Simulation summary

Sb4SeS2Te3 [P1, triclinic] by LDA (remark: doubtful: it includes the strain energy of another functional's geometry) => ΔH_mix relative to Sb4S3Te3 (P1) and Sb4Se3Te3 (P1) 0.408 meV per atom